Computed values

We ran TM on Ag6Bi2SC4O16 [Fd-3, #203] (remark: doubtful: it includes the strain energy of another functional's geometry) and found that its ΔEf is -0.84 eV/atom.

We ran HSE06 on PdPtSe2O6 [P-1, #2] (uniaxial strain ∥ [001]: -2%) and found that its computed band gap Eg is 2.51 eV.

We ran SevenNet-0 (machine-learned potential) on 2H-copper aluminum oxide ((10-10)-plane biaxial strain: +1.5%) and found that its strain-induced change in total energy is 6.145 meV/atom and its average in-plane stress (tensile positive) is 6.263 GPa.

We ran PET-OMat-S (machine-learned potential) on CoPd5 [R32, #155] (remark: without LO-TO splitting) and found that its ω_max(Γ) is 220 cm-1.